Calculated properties

La₃Rh₂Cu₂Si₄ in Immm, orthorhombic by DFT-r2SCAN => lanthanum 5d density of states at the Fermi energy per eV per lanthanum atom 0.99, lanthanum 4f density of states at the Fermi energy per eV per lanthanum atom 0.070, rhodium 4d density of states at the Fermi energy per eV per rhodium atom 0.39, copper 3d density of states at the Fermi energy per eV per copper atom 0.11, silicon 3p density of states at the Fermi energy per eV per silicon atom 0.27
Ca7Sn3O2 in Cmmm by DFT-r2SCAN => calcium 3d density of states at the Fermi energy per eV per calcium atom 0.24, tin 5s density of states at the Fermi energy per eV per tin atom 0.030, tin 5p density of states at the Fermi energy per eV per tin atom 0.68, oxygen 2p density of states at the Fermi energy per eV per oxygen atom 0.016